First-principles data

Crystal; Symmetry; Case; Functional; Magnetic moment [μB/atom]
LiFeSn2O6; R3; spins 120° spiral; PBEsol+U; 0.00
Ti2Ag2CoCuAl2; P-4m2; -; DFT (LDA); 0.00